HISS predicts that an O vacancy near the interface of amorphous HfO2 on amorphous InGa3Zn2O8 (2.5 Å into the amorphous InGa3Zn2O8 from interface 1) (remark: one site in one model; the glass itself may hold the carrier; includes a wider rearrangement of the stack; a lower structure may be missing; the same calculation in HSE06 missed its lab check) has an E(+2/0) − EV, with EV of amorphous InGa3Zn2O8 of 3.41 eV.
RPBE predicts that Al on a lattice site (Al(Ru)) in hcp ruthenium metal (remark: the same calculation in PBEsol missed its lab check) has a lowest principal value of the force dipole tensor (positive when it dilates the crystal) of 0.4 eV, a P2, elastic dipole tensor eigenvalue with P1 ≤ P2 ≤ P3 (positive for expansion) of 0.4 eV and an elastic dipole tensor, max. principal value (> 0 for expansion) of 3.5 eV.
ωB97M-V//PBE0-D3(BJ) predicts that the gas-phase reaction LiF → Li + F (remark: not checked against measurements) has a bond dissociation enthalpy at 298 K of 570.8 kJ mol⁻¹, a Gibbs free energy of reaction at 298 K and 1 bar of 542 kJ mol⁻¹, a Gibbs free energy of reaction at 500 K and 1 bar of 522 kJ mol⁻¹ and a Gibbs free energy of reaction at 700 K and 1 bar of 501 kJ mol⁻¹.
PBEsol gives antipolar orthorhombic Pbca Hf0.5Zr0.5O2 with a lanthanum cation fraction of 6.25% and a compensating oxygen-vacancy concentration of 1.56% of O sites (clamped to the polar phase's (001) plane at 0% biaxial strain, in its own lowest orientation, one quasi-random Hf15Zr15La2O63 cell) (remark: not checked against measurements) an energy referenced to the polar Pca21 film of -6.2 meV per formula unit.
rev-vdW-DF2 predicts that Al–ligand bond scission in Al(N(CH3)2)F* yielding AlF* and N(CH3)2* on the Al/Co-terminated (110) surface of CoAl has a transition-state Al–N bond length for the bond being broken of 2.35 Å, a ν‡ (magnitude of the imaginary frequency, fixed slab) of 157 cm^-1, a Bader charge on the adsorbate in the transition state (net) of 0.19 e and a ΔZPE‡ (forward) of -0.04 eV.
transition-state theory on optB88-vdW//r2SCAN+rVV10 predicts that the reaction Si-H* + Ru(EtCp)(dmpd) → Si-Ru(EtCp)* + Hdmpd (Ru(EtCp)(dmpd) = (2,4-dimethylpentadienyl)(ethylcyclopentadienyl)ruthenium) on Si(100)-(2×1):H with one H per dimer atom (1.18 nm² cell, gas at 10 Pa) (remark: not checked against measurements) has an activation energy from the local Arrhenius slope for gaseous product desorption at 250 °C of 1.64 eV and a log10 of the desorption rate constant of the gaseous product in s⁻¹ at 250 °C of 4.0.
r2SCAN predicts that an O atom (bonded to 2 In, 1 Ga and 1 Zn; 3.05 Å from the defect) at an O vacancy (charge +2; the missing O was bonded to 1 In and 2 Ga; nearest metals Ga at 2.2 Å, In at 2.5 Å, Ga at 2.7 Å, Ga at 3.2 Å and In at 3.7 Å) in non-crystalline InGaZnO4 formed by cooling at 3 kelvin per picosecond (remark: not checked against measurements; a learned potential made the glass; includes a lasting rearrangement of the glass; without the cell's charged background, about 0.2 eV higher per unit of positive charge; with the core hole its sign may differ) has an O 1s binding energy shift in the initial-state approximation, relative to the O mean in the pristine film of -0.05 eV and a defect-induced initial-state shift in the O 1s binding energy of the same atom of -0.11 eV.
LDA gives polar Pca2₁ HfO2 containing Bi on 6.25% of cation sites together with compensating O-site vacancies on 1.56% of O sites (stress-free, one quasi-random Hf30Bi2O63 cell) (remark: not checked against measurements) an isotropic aggregate bulk modulus, (KV + KR)/2 of 220 GPa and a shear modulus (Voigt–Reuss–Hill average) of 109 GPa.